Formula  System  Theory  Remark  Result
gaseous AsH2(OiPr)  name: isopropoxyarsine  ωB97M-V without VV10//ωB97X-D3(BJ)  not checked against measurements  mean static electronic polarisability 11.2 Å^3
(0001) surface of β-Si3N4 with NH2 and NH coverages of 6.0 and 6.0 nm⁻²  surface N atom (bonded to 2 H, and to Si of the adsorbate; accepting an H bond from N, donating an H bond to N; 0.9 Å above the adsorbate-free surface's top heavy atom) beside reacted SiCl2 (turned into Cl2H2NSi (with NH2 from the slab, on Si)), adsorbed at a surface density of 0.67 × 10¹⁴ per cm²  HSE06 ΔSCF on r2SCAN+rVV10 geometries  its lab check passed, but had no case like this; other products may be lower  N 1s binding energy (referenced to the vacuum level of the adsorbate-free surface, calibrated to one measured line) 402.58 eV; N 1s relative binding energy (substrate line set to zero) 2.15 eV